Relaxed structures from a DFT study of Hf on Si's site at the 90° Shockley partial in Si (Fd-3m)

They can include metastable forms and reference structures, such as a clean host or a free molecule. Learned potentials proposed many of the starting structures, and made any amorphous part.

The defect in the dipole's cell (HfSi575), relaxed in r2SCAN:
576
Lattice="18.8602 -18.9094 0.0129 21.0645 18.9094 -0.0214 0 0 15.3992" pbc="T T T"
Si 19.644 -16.154 0.022
Si 21.83 -15.356 0.023
Si 15.079 -12.991 0.014
Si 21.734 -13.002 0.017
Si 17.298 -12.201 0.018
Si 23.917 -12.179 0.016
Si 10.547 -9.874 0.013
Si 17.26 -9.837 0.015
Si 23.88 -9.844 0.013
Si 19.483 -9.056 0.015
Si 26.078 -6.75 0.004
Si 19.505 -6.697 0.017
Si 28.293 -6.045 0.022
Si 8.257 -5.889 0.011
Si 15.065 -5.896 0.009
Si 21.728 -5.913 0.017
Si 28.299 -3.742 0.05
Si 21.819 -3.557 0.021
Si 34.793 -3.603 0.007
Si 8.183 -3.515 0.002
Si 15.161 -3.529 0.009
Si 3.679 -2.762 0.022
Si 17.434 -2.754 0.012
Si 24.042 -2.771 0.021
Si 17.733 -0.403 0.019
Si 24.294 -0.419 0.047
Si 36.655 -0.402 0.01
Si 1.092 0.394 0.037
Si 19.972 0.398 0.009
Si 34.414 0.376 0.044
Si 27.019 2.637 0.015
Si 20.261 2.747 0.015
Si 34.027 2.731 0.014
Si 7.343 2.789 0.006
Si 13.745 2.897 0.021
Si 29.373 3.345 0.031
Si 22.514 3.537 0.019
Si 15.953 3.613 0.013
Si 36.238 3.554 -0.001
Si 29.373 5.769 0.002
Si 16.013 5.95 0.011
Si 22.621 5.896 0.01
Si 31.611 6.632 -0.002
Si 18.225 6.715 0.007
Si 24.87 6.663 0.015
Si 24.896 9.032 0.006
Si 11.639 9.069 -0.012
Si 18.244 9.062 0.005
Si 20.454 9.85 0.001
Si 27.132 9.814 0.012
Si 13.836 9.854 0.019
Si 13.803 12.196 0.04
Si 20.418 12.205 -0.003
Si 27.103 12.192 0.001
Si 16.003 12.967 -0.003
Si 22.629 12.99 -0.003
Si 22.535 15.349 -0.004
Si 18.094 16.148 -0.002
Si 3.355 -0.402 0.085
Si 26.544 0.295 0.094
Si 7.631 0.426 0.077
Si 13.346 0.615 0.269
Si 11.135 0.618 1.262
Si 11.716 -3.427 1.81
Si 10.58 2.87 1.765
Si 16.332 -16.141 1.943
Si 18.531 -15.346 1.947
Si 18.425 -12.991 1.942
Si 25.026 -12.963 1.927
Si 13.921 -12.232 1.939
Si 20.63 -12.206 1.941
Si 20.587 -9.852 1.939
Si 13.902 -9.848 1.931
Si 27.184 -9.821 1.911
Si 9.431 -9.05 1.941
Si 16.138 -9.054 1.943
Si 22.792 -9.062 1.94
Si 29.407 -9.103 1.932
Si 29.386 -6.787 1.941
Si 16.162 -6.681 1.946
Si 22.805 -6.717 1.941
Si 9.432 -6.644 1.93
Si 25.014 -5.95 1.932
Si 18.406 -5.906 1.945
Si 11.683 -5.827 1.872
Si 25.075 -3.612 1.938
Si 27.272 -2.862 1.945
Si 20.748 -2.755 1.948
Si 33.724 -2.805 1.932
Si 14.052 -2.7 1.914
Si 27.743 -0.563 1.926
Si 33.253 -0.51 1.893
Si 37.724 0.409 1.921
Si 30.549 2.514 1.941
Si 23.613 2.734 1.94
Si 4.079 2.757 1.938
Si 16.966 2.759 1.941
Si 32.788 3.444 1.924
Si 19.193 3.548 1.941
Si 25.918 3.475 1.941
Si 6.23 3.605 1.91
Si 12.714 3.733 1.925
Si 32.756 5.834 1.921
Si 19.297 5.904 1.933
Si 25.994 5.85 1.932
Si 12.736 6.041 1.931
Si 28.265 6.591 1.941
Si 21.523 6.694 1.933
Si 8.344 6.766 1.867
Si 14.946 6.754 1.933
Si 28.274 9.001 1.929
Si 14.945 9.086 1.935
Si 21.555 9.054 1.928
Si 23.782 9.838 1.927
Si 17.148 9.856 1.927
Si 17.11 12.2 1.924
Si 23.754 12.204 1.924
Si 19.305 12.993 1.922
Si 25.978 13.001 1.925
Si 19.208 15.344 1.917
Si 21.397 16.141 1.918
Si 21.09 18.501 1.928
Si 31.53 -5.887 1.951
Si 4.833 -3.541 1.95
Si 18.502 -3.543 1.952
Si 31.511 -3.503 1.97
Si 7.056 -2.71 1.959
Si 14.526 -0.372 2.014
Si 20.98 -0.4 1.961
Hf 30.495 -0.218 1.983
Si 4.482 0.41 2.007
Si 16.743 0.404 1.97
Si 23.22 0.395 1.951
Si 6.794 -0.342 2.112
Si 11.235 -0.342 3.47
Si 9.471 3.684 3.701
Si 26.087 -9.071 3.844
Si 12.775 -9.034 3.848
Si 12.787 -6.634 3.828
Si 28.309 -3.726 3.845
Si 10.656 -2.649 3.758
Si 24.313 -0.419 3.837
Si 36.655 -0.399 3.832
Si 26.563 0.297 3.774
Si 34.399 0.377 3.752
Si 34.027 2.73 3.83
Si 13.687 2.786 3.832
Si 36.239 3.551 3.843
Si 9.453 6.008 3.768
Si 31.613 6.626 3.847
Si 24.879 6.675 3.848
Si 18.235 9.043 3.848
Si 24.912 9.05 3.847
Si 27.153 9.845 3.842
Si 13.837 9.872 3.845
Si 13.804 12.215 3.84
Si 20.411 12.193 3.846
Si 27.146 12.241 3.842
Si 16.007 12.975 3.849
Si 22.619 12.98 3.847
Si 22.519 15.338 3.843
Si 18.104 16.152 3.838
Si 19.653 -16.147 3.874
Si 21.838 -15.345 3.875
Si 15.082 -12.996 3.861
Si 21.737 -12.994 3.867
Si 17.301 -12.205 3.866
Si 23.929 -12.197 3.862
Si 10.547 -9.879 3.862
Si 23.888 -9.855 3.861
Si 17.265 -9.843 3.864
Si 19.487 -9.059 3.864
Si 19.512 -6.7 3.865
Si 26.083 -6.744 3.856
Si 28.299 -6.034 3.859
Si 15.047 -5.87 3.87
Si 21.733 -5.91 3.865
Si 8.32 -5.809 3.863
Si 21.83 -3.555 3.867
Si 34.801 -3.595 3.858
Si 15.117 -3.493 3.878
Si 8.308 -3.393 3.857
Si 3.655 -2.771 3.866
Si 24.053 -2.77 3.861
Si 17.408 -2.742 3.879
Si 3.336 -0.409 3.876
Si 17.693 -0.39 3.944
Si 1.104 0.402 3.856
Si 13.433 0.427 3.91
Si 19.95 0.402 3.911
Si 27.028 2.634 3.861
Si 20.265 2.75 3.868
Si 7.299 2.891 3.861
Si 29.391 3.31 3.878
Si 22.518 3.541 3.86
Si 15.903 3.558 3.861
Si 29.381 5.745 3.873
Si 15.993 5.912 3.854
Si 22.628 5.903 3.855
Si 18.209 6.692 3.856
Si 11.646 6.772 3.855
Si 11.639 9.091 3.859
Si 20.445 9.837 3.852
Si 30.411 -2.752 3.951
Si 7.707 0.6 4.128
Si 29.78 -0.489 4.54
Si 9.909 0.607 5.131
Si 27.643 -0.618 5.615
Si 10.448 2.852 5.633
Si 11.705 -3.435 5.745
Si 33.47 -0.411 5.724
Si 8.359 6.748 5.718
Si 16.321 -16.146 5.795
Si 18.525 -15.352 5.8
Si 18.422 -12.994 5.795
Si 25.026 -12.946 5.8
Si 13.948 -12.202 5.784
Si 20.629 -12.207 5.794
Si 20.587 -9.852 5.792
Si 13.916 -9.828 5.772
Si 27.194 -9.828 5.762
Si 9.429 -9.052 5.784
Si 22.793 -9.063 5.785
Si 29.4 -9.062 5.792
Si 16.15 -9.045 5.786
Si 9.43 -6.651 5.785
Si 16.176 -6.679 5.784
Si 22.807 -6.718 5.79
Si 29.395 -6.74 5.796
Si 31.585 -5.954 5.793
Si 18.418 -5.904 5.789
Si 25.016 -5.949 5.782
Si 11.676 -5.833 5.766
Si 4.817 -3.558 5.781
Si 25.076 -3.616 5.786
Si 31.57 -3.62 5.802
Si 18.522 -3.545 5.791
Si 27.287 -2.909 5.77
Si 20.77 -2.751 5.793
Si 33.714 -2.776 5.769
Si 7.025 -2.713 5.773
Si 14.011 -2.694 5.827
Si 21.061 -0.402 5.802
Si 4.321 0.404 5.828
Si 23.304 0.394 5.781
Si 37.743 0.407 5.752
Si 23.613 2.742 5.781
Si 30.656 2.672 5.846
Si 4.084 2.769 5.788
Si 16.953 2.756 5.793
Si 19.189 3.542 5.791
Si 25.899 3.495 5.759
Si 32.876 3.513 5.778
Si 6.24 3.628 5.805
Si 12.661 3.587 5.759
Si 12.704 5.932 5.765
Si 19.295 5.901 5.783
Si 25.985 5.867 5.77
Si 32.793 5.884 5.77
Si 28.243 6.633 5.762
Si 14.911 6.714 5.769
Si 21.526 6.685 5.782
Si 21.555 9.046 5.776
Si 28.263 9.026 5.766
Si 14.928 9.059 5.763
Si 17.14 9.826 5.77
Si 23.783 9.824 5.775
Si 17.112 12.167 5.76
Si 23.749 12.191 5.77
Si 19.302 12.987 5.768
Si 25.971 12.985 5.766
Si 19.214 15.343 5.762
Si 21.404 16.143 5.771
Si 21.132 18.51 5.772
Si 6.529 -0.377 5.887
Si 16.582 0.413 5.871
Si 14.261 -0.332 5.96
Si 31.275 0.366 6.093
Si 9.812 -0.374 7.316
Si 10.403 -2.683 7.601
Si 26.71 0.34 7.599
Si 9.466 3.675 7.592
Si 9.443 5.998 7.644
Si 19.654 -16.149 7.726
Si 21.839 -15.348 7.725
Si 15.079 -12.993 7.715
Si 21.744 -12.991 7.718
Si 17.299 -12.2 7.72
Si 23.927 -12.162 7.717
Si 10.55 -9.864 7.712
Si 17.263 -9.835 7.716
Si 23.898 -9.821 7.713
Si 19.488 -9.051 7.716
Si 12.785 -9.05 7.698
Si 26.105 -9.04 7.688
Si 12.811 -6.665 7.677
Si 19.514 -6.69 7.719
Si 26.122 -6.702 7.703
Si 8.255 -5.888 7.709
Si 15.066 -5.893 7.71
Si 21.741 -5.901 7.716
Si 28.336 -5.941 7.72
Si 28.383 -3.6 7.719
Si 34.812 -3.627 7.67
Si 8.181 -3.514 7.701
Si 15.164 -3.526 7.712
Si 21.844 -3.543 7.721
Si 3.679 -2.765 7.723
Si 17.438 -2.75 7.717
Si 24.079 -2.754 7.71
Si 17.755 -0.401 7.732
Si 24.415 -0.408 7.674
Si 36.728 -0.408 7.687
Si 20.008 0.395 7.727
Si 34.512 0.37 7.653
Si 20.271 2.747 7.716
Si 27.023 2.695 7.673
Si 34.031 2.711 7.709
Si 7.342 2.788 7.706
Si 13.745 2.896 7.721
Si 22.527 3.53 7.714
Si 29.335 3.452 7.684
Si 15.95 3.62 7.71
Si 36.24 3.552 7.707
Si 29.362 5.84 7.689
Si 22.626 5.891 7.709
Si 16.011 5.958 7.701
Si 31.614 6.646 7.689
Si 11.645 6.745 7.684
Si 18.225 6.717 7.706
Si 24.875 6.653 7.705
Si 24.897 9.026 7.702
Si 11.64 9.068 7.689
Si 18.243 9.063 7.701
Si 13.847 9.827 7.694
Si 20.454 9.848 7.7
Si 27.131 9.814 7.696
Si 13.827 12.157 7.693
Si 20.418 12.203 7.695
Si 27.101 12.193 7.694
Si 16.019 12.947 7.68
Si 22.629 12.987 7.697
Si 22.535 15.346 7.697
Si 18.109 16.137 7.687
Si 30.595 -2.857 7.787
Si 3.365 -0.403 7.793
Si 1.109 0.398 7.751
Si 7.628 0.425 7.778
Si 13.344 0.615 7.97
Si 31.176 -0.619 8.24
Si 11.132 0.617 8.961
Si 33.319 -0.612 9.418
Si 11.715 -3.423 9.509
Si 10.58 2.868 9.464
Si 16.336 -16.145 9.644
Si 18.536 -15.344 9.649
Si 18.429 -12.987 9.642
Si 25.026 -12.963 9.627
Si 13.904 -12.25 9.636
Si 20.635 -12.197 9.641
Si 13.894 -9.858 9.63
Si 20.598 -9.841 9.638
Si 27.183 -9.824 9.609
Si 16.133 -9.059 9.642
Si 29.397 -9.096 9.628
Si 9.431 -9.04 9.638
Si 22.806 -9.042 9.639
Si 29.388 -6.776 9.634
Si 16.164 -6.683 9.646
Si 22.83 -6.692 9.639
Si 9.432 -6.637 9.629
Si 18.41 -5.903 9.644
Si 25.046 -5.91 9.629
Si 11.683 -5.822 9.571
Si 25.132 -3.559 9.636
Si 33.754 -2.903 9.618
Si 27.353 -2.792 9.643
Si 14.051 -2.697 9.614
Si 20.769 -2.749 9.646
Si 27.582 -0.442 9.623
Si 23.374 0.381 9.646
Si 37.724 0.404 9.63
Si 23.633 2.734 9.639
Si 4.082 2.757 9.64
Si 16.968 2.767 9.639
Si 32.752 3.396 9.616
Si 19.199 3.55 9.64
Si 25.928 3.473 9.637
Si 6.231 3.604 9.611
Si 12.713 3.731 9.624
Si 32.728 5.81 9.614
Si 19.298 5.906 9.632
Si 25.996 5.854 9.632
Si 12.736 6.038 9.629
Si 28.251 6.639 9.633
Si 21.527 6.692 9.632
Si 8.342 6.764 9.566
Si 14.947 6.751 9.63
Si 28.265 9.032 9.625
Si 14.948 9.081 9.629
Si 21.555 9.053 9.628
Si 23.784 9.832 9.626
Si 17.15 9.853 9.627
Si 17.112 12.195 9.623
Si 23.753 12.199 9.625
Si 19.306 12.988 9.622
Si 25.978 12.996 9.624
Si 19.207 15.338 9.617
Si 21.395 16.139 9.62
Si 21.091 18.5 9.636
Si 31.6 -6.07 9.665
Si 31.608 -3.768 9.665
Si 4.831 -3.545 9.651
Si 18.515 -3.538 9.651
Si 7.054 -2.711 9.66
Si 14.528 -0.37 9.713
Si 21.079 -0.4 9.66
Si 4.483 0.409 9.716
Si 16.745 0.411 9.668
Si 29.76 0.413 9.718
Si 30.392 2.702 9.659
Si 6.794 -0.344 9.816
Si 11.233 -0.342 11.168
Si 34.28 0.336 11.435
Si 9.471 3.68 11.4
Si 26.095 -9.059 11.541
Si 12.778 -9.026 11.546
Si 12.79 -6.628 11.526
Si 10.655 -2.649 11.458
Si 36.584 -0.413 11.5
Si 33.996 2.707 11.523
Si 13.687 2.786 11.531
Si 36.22 3.533 11.534
Si 9.451 6.003 11.466
Si 31.618 6.645 11.547
Si 11.644 6.767 11.55
Si 27.145 12.242 11.546
Si 22.617 12.978 11.548
Si 22.515 15.336 11.546
Si 18.102 16.146 11.542
Si 19.654 -16.148 11.574
Si 21.84 -15.343 11.574
Si 15.069 -13.009 11.557
Si 21.739 -12.991 11.566
Si 17.292 -12.213 11.563
Si 23.931 -12.191 11.561
Si 10.551 -9.864 11.559
Si 17.262 -9.847 11.561
Si 23.894 -9.845 11.559
Si 19.487 -9.059 11.561
Si 19.517 -6.697 11.562
Si 26.098 -6.725 11.555
Si 28.313 -5.993 11.557
Si 15.05 -5.867 11.567
Si 21.742 -5.902 11.562
Si 8.319 -5.809 11.564
Si 28.327 -3.665 11.573
Si 34.807 -3.61 11.58
Si 15.121 -3.49 11.574
Si 21.849 -3.545 11.564
Si 8.307 -3.393 11.557
Si 30.54 -2.937 11.588
Si 3.652 -2.774 11.568
Si 24.082 -2.757 11.565
Si 17.412 -2.737 11.573
Si 30.546 -0.626 11.6
Si 3.329 -0.413 11.583
Si 17.713 -0.387 11.63
Si 24.416 -0.41 11.612
Si 26.707 0.341 11.648
Si 1.092 0.399 11.568
Si 13.43 0.429 11.605
Si 19.984 0.399 11.589
Si 20.275 2.75 11.565
Si 27.021 2.697 11.605
Si 7.299 2.888 11.561
Si 22.531 3.536 11.561
Si 29.328 3.468 11.613
Si 15.902 3.564 11.56
Si 15.991 5.919 11.558
Si 22.632 5.899 11.555
Si 29.362 5.851 11.583
Si 18.208 6.695 11.556
Si 24.883 6.668 11.556
Si 18.232 9.046 11.553
Si 24.912 9.047 11.55
Si 11.638 9.084 11.551
Si 13.852 9.82 11.569
Si 20.444 9.837 11.554
Si 27.152 9.849 11.552
Si 13.834 12.142 11.586
Si 20.407 12.194 11.551
Si 16.013 12.958 11.559
Si 7.709 0.598 11.83
Si 9.911 0.607 12.832
Si 10.449 2.852 13.333
Si 11.705 -3.435 13.443
Si 37.665 0.393 13.45
Si 8.357 6.742 13.414
Si 16.306 -16.153 13.488
Si 18.514 -15.359 13.494
Si 18.415 -13 13.491
Si 25.024 -12.95 13.498
Si 13.949 -12.199 13.482
Si 20.623 -12.212 13.491
Si 20.582 -9.857 13.489
Si 13.917 -9.825 13.47
Si 27.19 -9.836 13.459
Si 9.429 -9.052 13.488
Si 22.788 -9.068 13.484
Si 29.397 -9.077 13.481
Si 16.151 -9.045 13.484
Si 29.387 -6.758 13.489
Si 9.431 -6.65 13.486
Si 16.176 -6.678 13.481
Si 22.8 -6.723 13.488
Si 25.008 -5.957 13.482
Si 31.583 -5.989 13.514
Si 18.418 -5.904 13.485
Si 11.677 -5.832 13.465
Si 31.56 -3.662 13.543
Si 4.817 -3.56 13.483
Si 25.06 -3.624 13.494
Si 18.521 -3.545 13.484
Si 27.272 -2.932 13.523
Si 20.769 -2.752 13.487
Si 33.696 -2.797 13.492
Si 7.025 -2.714 13.474
Si 14.012 -2.693 13.523
Si 21.058 -0.402 13.498
Si 33.45 -0.438 13.484
Si 4.323 0.403 13.526
Si 23.299 0.396 13.5
Si 31.273 0.438 13.469
Si 23.61 2.744 13.496
Si 30.639 2.731 13.479
Si 4.083 2.767 13.487
Si 16.953 2.757 13.489
Si 19.189 3.542 13.485
Si 25.895 3.499 13.515
Si 32.876 3.528 13.473
Si 6.239 3.625 13.504
Si 12.661 3.587 13.458
Si 12.705 5.932 13.464
Si 19.295 5.901 13.481
Si 25.983 5.871 13.491
Si 32.794 5.895 13.471
Si 28.239 6.645 13.504
Si 14.913 6.708 13.486
Si 21.525 6.685 13.48
Si 21.554 9.046 13.476
Si 28.261 9.034 13.484
Si 14.93 9.05 13.497
Si 17.138 9.829 13.48
Si 23.782 9.825 13.475
Si 17.108 12.173 13.48
Si 23.749 12.191 13.47
Si 19.297 12.992 13.475
Si 25.971 12.985 13.47
Si 19.206 15.35 13.473
Si 21.397 16.144 13.472
Si 21.082 18.506 13.468
Si 27.622 -0.636 13.643
Si 6.53 -0.379 13.587
Si 16.581 0.414 13.553
Si 14.26 -0.331 13.652
Si 29.693 -0.545 14.851
Si 9.815 -0.374 15.017
Si 10.405 -2.683 15.301
Si 9.467 3.677 15.292
Si 9.443 6 15.344
Si 12.783 -9.055 15.397
Si 26.084 -9.076 15.386
Si 12.809 -6.669 15.376
Si 30.407 -2.78 15.385
Si 11.646 6.745 15.382
